Computed values

- amorphous In-Zn-O with In:Zn = 1:3, Zn atom (neighbours O at 1.90, 1.98 and 1.98 Å; H at 1.67 Å; nearest metal Zn at 2.82 Å; 1.67 Å from the defect) at an O vacancy holding one H (charge +1; as H on metal; the missing O was bonded to 1 In and 3 Zn; nearest metals Zn at 1.8 Å, In at 2.1 Å, Zn at 2.5 Å, Zn at 2.6 Å and Zn at 2.9 Å): LAK ΔSCF on r2SCAN geometries (remark: not checked against measurements; a learned potential made the glass; without the cell's charged background, about 0.2 eV higher per unit of positive charge) Zn 2p BE shift vs. mean Zn BE of the defect-free film 0.07 eV